DFT results

When the band of the O-H stretch of OH bonded to Al and Hf (one mode per cell) at the reacting site after the step Hf-O-H* + AlMe3 → Hf-O-AlMe2* + CH4 (earlier: HfCl4 binds at O-H and loses Cl as HCl, then H2O replaces the grafted group's Cl with OH, releasing HCl (three times)) on hydroxylated α-cristobalite SiO2(101) (single silanols, 4.9 OH/nm²) (1.6 nm² supercell) is calculated with DFT-PBEsol (remark: the product may have lower forms), the bond length averaged over the stretching bonds is 0.968 Å.